DFT results

single K atom on S-deficient freestanding monolayer 1T-TiS2, one S atom removed from the top surface was studied in RPBE on r2SCAN+rVV10 geometries (remark: not checked against measurements), where its crossing barrier from the upper face to the lower face, with the landed adatom as initial state equals 4.60 eV and its penetration barrier from below, relative to the landing site equals 4.58 eV. H dopant at the coincident-lattice interphase boundary between Rh(111) and body-centred cubic Ta(110) (area per solute 0.75 nm², surface cell ratio 6:5, relative rotation 19.5°, residual Ta strain -0.4% / -2.4%) was studied in PBEsol (remark: the same calculation in r2SCAN missed its lab check; an idealized interface, with no sites tried inside the Ta; the conductor would break within itself first), where its solute-induced change in the work of separation per solute atom in the Rice-Wang model, solute on the Ta side after fracture (negative = embrittling) equals -1.03 eV. Within r2SCAN ΔSCF on r2SCAN+rVV10 geometries, a C atom (in C6H15O3Si; bonded to 3 H and C; 2.7 Å above the adsorbate-free surface's top heavy atom) of reacted Si(OEt)4 (split into C6H15O3Si (on Ir and O) and C2H5O (on Ir)) on Ir(111), with a quarter layer of O in fcc hollows (2×2) (coverage 0.98 per nm²) (remark: not checked against measurements; other products may be lower) is found to have a core-level C 1s binding-energy shift (relative to C bonded to 3 H and C in gaseous Si(OEt)4, after adding the adsorbate-free surface's work function) of -0.56 eV, an initial-state part of the C 1s shift (relative to C bonded to 3 H and C in gaseous Si(OEt)4, after adding the adsorbate-free surface's work function) of 0.92 eV and a final-state (screening) part of the C 1s shift (relative to C bonded to 3 H and C in gaseous Si(OEt)4, after adding the adsorbate-free surface's work function) of -1.48 eV. Within HSE06, Sb on Si's site next to interstitial Cl in diamond cubic Si (Fd-3m) (net spin 0 μB at charge +2 and 1 μB at charge +1) (remark: one charge is never the lowest (negative U); the pair isn't bound at some charges) is found to have a (+/2+) defect level above the top of the valence band of 0.70 eV and a (+/2+) defect level below the bottom of the conduction band of 0.44 eV.